| Formula | Theory | Remark | Thermodynamic threshold energy at 0 K [eV] |
|---|---|---|---|
| gas-phase negative ion formation via e⁻ + GaFI → GaF + I⁻ | ωB97M-V//ωB97X-D3(BJ) | not checked against measurements | -2.32 |
| gas-phase negative ion formation via e⁻ + CHFI2 → CHFI + I⁻ | CCSD(T)//ωB97X-D3(BJ) | not checked against measurements | -0.88 |
| I⁻ formation from gaseous CBr3I by electron-induced ion-pair dissociation, leaving CBr3⁺ | r2SCAN-D4//ωB97X-D3(BJ) | not checked against measurements | 6.22 |
| CFBrI + Cl⁺ + 2e⁻ channel in the electron ionization of gas-phase CFClBrI | ωB97M-V//ωB97X-D3(BJ) | - | 16.18 |